First-principles data

Compound  System  Method  Remark  Core-level C 1s binding-energy shift (relative to C bonded to 3 H and C in gaseous HNEt2, after adding the adsorbate-free surface's work function) [eV]
bare Rh(111)  C atom (bonded to 3 H and C; one of 2 alike) of intact adsorbed HNEt2, coverage 1.01 per nm²  RPBE ΔSCF on r²SCAN+rVV10 geometries  not checked against measurements  -0.86